Simulation summary

* Ta-Zn-Al compound Ta<sub>2</sub>Zn<sub>3</sub>Al<sub>3</sub> (Pmmm): r2SCAN mean density of states in a window of roughly ±0.4 eV centred on E<sub>F</sub> 0.293 states/eV per atom
* Nb<sub>2</sub>BAs (P6<sub>3</sub>/mmc), Sb substitutional on As, 1 in 8: r2SCAN+SOC mean density of states in a window of roughly ±0.4 eV centred on E<sub>F</sub> 0.292 states/eV per atom
* Ag-Cu-Al compound Ag<sub>2</sub>Cu<sub>3</sub>Al<sub>2</sub> (R3m): vdW-DF3-opt2 mean density of states in a window of roughly ±0.4 eV centred on E<sub>F</sub> 0.314 states/eV per atom
* Ta10Ga6C (P-31m): PBEsol mean density of states in a window of roughly ±0.4 eV centred on E<sub>F</sub> 0.462 states/eV per atom
* hafnium tungsten silicide HfWSi (Pnma), Ni substitutional on W, 1 in 8: HISS mean density of states in a window of roughly ±0.4 eV centred on E<sub>F</sub> 0.278 states/eV per atom
* Hf<sub>2</sub>TiPd<sub>2</sub>Ni<sub>2</sub>Sb<sub>4</sub> (P1), Co substitutional on Ni (site 1 of 2), 1 in 6: r2SCAN mean density of states in a window of roughly ±0.4 eV centred on E<sub>F</sub> 0.365 states/eV per atom
* Rb-Hg compound Rb<sub>5</sub>Hg<sub>19</sub> (I4/m), neutral Hg interstitial, 24-atom cell: r2SCAN mean density of states in a window of roughly ±0.4 eV centred on E<sub>F</sub> 0.369 states/eV per atom
* Ba-Ag-Ga compound BaAgGa<sub>6</sub> (P4/mmm), neutral N interstitial defect, 32-atom cell: PBEsol (remark: doubtful: the average over energy may be far from the value at the Fermi level itself, and can even change the other way) mean density of states in a window of roughly ±0.4 eV centred on E<sub>F</sub> 0.283 states/eV per atom
* V-Pt-Pd compound VPt<sub>9</sub>Pd<sub>2</sub> (P4/mmm), Fe substitutional on vanadium, 1 in 4: PBEsol mean density of states in a window of roughly ±0.4 eV centred on E<sub>F</sub> 1.279 states/eV per atom, spin polarization around the Fermi energy -2.42 %, largest atomic spin magnetic moment 3.252 Bohr magnetons
* Ir2CoNiAl4 (P4/mmm): HISS mean density of states in a window of roughly ±0.4 eV centred on E<sub>F</sub> 0.194 states/eV per atom, spin polarization around the Fermi energy 24.22 %, largest atomic spin magnetic moment 1.487 Bohr magnetons
* Re-Al compound Re<sub>4</sub>Al<sub>11</sub> (P-1), neutral Al monovacancy (site 4 of 6), 30-atom cell: r2SCAN mean density of states in a window of roughly ±0.4 eV centred on E<sub>F</sub> 0.353 states/eV per atom
* Ti-Rh-Al compound Ti<sub>6</sub>Rh<sub>7</sub>Al<sub>16</sub> (Fm-3m), Mn substitutional on Ti, 1 in 6: SOGGA mean density of states in a window of roughly ±0.4 eV centred on E<sub>F</sub> 0.445 states/eV per atom
* ordered Ta<sub>0.4375</sub>Nb<sub>0.5625</sub> (Pm-3m), neutral Ta monovacancy (site 2 of 3), 32-atom cell: r2SCAN+SOC mean density of states in a window of roughly ±0.4 eV centred on E<sub>F</sub> 1.174 states/eV per atom
* iridium gold telluride Ir2AuTe4 (No. 227), neutral Ir vacancy, 56-atom cell: HSE06 mean density of states in a window of roughly ±0.4 eV centred on E<sub>F</sub> 0.372 states/eV per atom
* W11Mo5 (Pm): r2SCAN+D3(BJ)-ATM mean density of states in a window of roughly ±0.4 eV centred on E<sub>F</sub> 0.476 states/eV per atom
* calcium zinc germanide CaZnGe (P6<sub>3</sub>/mmc), neutral Ge monovacancy, 24-atom cell: vdW-DF3-opt2 mean density of states in a window of roughly ±0.4 eV centred on E<sub>F</sub> 0.360 states/eV per atom
* barium rhodium gallium arsenide BaRh<sub>2</sub>GaAs (I4mm): vdW-DF2 mean density of states in a window of roughly ±0.4 eV centred on E<sub>F</sub> 0.356 states/eV per atom
* Mg-Hf-Cu compound MgHfCu<sub>4</sub> (F-43m), Co substitutional on Cu, 1 in 16: r2SCAN mean density of states in a window of roughly ±0.4 eV centred on E<sub>F</sub> 0.466 states/eV per atom
* Sc-Zr-Ti-Co compound Sc<sub>2</sub>ZrTiCo<sub>4</sub> (P4/mmm): r2SCAN (remark: doubtful) mean density of states in a window of roughly ±0.4 eV centred on E<sub>F</sub> 0.399 states/eV per atom, spin polarization around the Fermi energy 51.52 %, largest atomic spin magnetic moment 1.281 Bohr magnetons, mixing energy relative to ScTiCo<sub>2</sub> and ScZrCo<sub>2</sub> in the Fm-3m structure 10.00 meV per atom
* Ni-Ag-In compound NiAg<sub>8</sub>In<sub>5</sub> (Amm2): mBEEF mean density of states in a window of roughly ±0.4 eV centred on E<sub>F</sub> 0.330 states/eV per atom
* TiCr2 (Fd-3m), Mo substituting for Ti, 1 in 8: PBEsol+SOC mean density of states in a window of roughly ±0.4 eV centred on E<sub>F</sub> 0.681 states/eV per atom
* lithium scandium manganese sulfide Li<sub>2</sub>ScMnS<sub>4</sub> (P2/m), neutral Cu interstitial defect, 32-atom cell: PBEsol mean density of states in a window of roughly ±0.4 eV centred on E<sub>F</sub> 0.248 states/eV per atom, spin polarization around the Fermi energy 62.26 %, M<sub>tot</sub> per cell 16.98 Bohr magnetons, largest atomic spin magnetic moment 3.837 Bohr magnetons
* barium zinc nitride Ba<sub>4</sub>Zn<sub>4</sub>N (I4/mmm): HSE03 mean density of states in a window of roughly ±0.4 eV centred on E<sub>F</sub> 0.660 states/eV per atom
* Ta-Ni compound TaNi<sub>5</sub> (F-43m), Cu substitutional on Ni (16-fold site), 1 in 20: PBEsol mean density of states in a window of roughly ±0.4 eV centred on E<sub>F</sub> 0.803 states/eV per atom
* Ca-La-Zr compound CaLa<sub>13</sub>Zr<sub>2</sub> (Amm2), close pair: r2SCAN mean density of states in a window of roughly ±0.4 eV centred on E<sub>F</sub> 1.451 states/eV per atom
* Mg-Pd-Ga compound MgPd<sub>5</sub>Ga<sub>2</sub> (I4/mmm), neutral Mg on the Ga site, 32-atom cell: PBEsol mean density of states in a window of roughly ±0.4 eV centred on E<sub>F</sub> 0.284 states/eV per atom
* Ca-Ni-Cu compound CaNi<sub>3</sub>Cu<sub>2</sub> (Cmmm): PBEsol mean density of states in a window of roughly ±0.4 eV centred on E<sub>F</sub> 0.968 states/eV per atom
* uranium vanadium oxide UV<sub>2</sub>O<sub>6</sub> (P-31m), neutral O monovacancy, 27-atom cell: r2SCAN (remark: doubtful) mean density of states in a window of roughly ±0.4 eV centred on E<sub>F</sub> 0.421 states/eV per atom, spin polarization around the Fermi energy 99.90 %
* ordered Sn<sub>0.2</sub>Ge<sub>0.8</sub> (Cm), Al substitutional on Sn (site 1 of 2), 1 in 6: r2SCAN mean density of states in a window of roughly ±0.4 eV centred on E<sub>F</sub> 0.136 states/eV per atom
* platinum germanide Pt<sub>2</sub>Ge (P31m), Ru substitutional on Pt (11-fold site), 1 in 18: PBEsol mean density of states in a window of roughly ±0.4 eV centred on E<sub>F</sub> 0.341 states/eV per atom
* Co2AuTe4 (I41/amd): PBEsol mean density of states in a window of roughly ±0.4 eV centred on E<sub>F</sub> 0.418 states/eV per atom
* La-Cu-Zn-Al compound La<sub>2</sub>Cu<sub>3</sub>ZnAl<sub>4</sub> (P-4m2), neutral Al on the La site, 30-atom cell: rMS-RPBEl mean density of states in a window of roughly ±0.4 eV centred on E<sub>F</sub> 0.481 states/eV per atom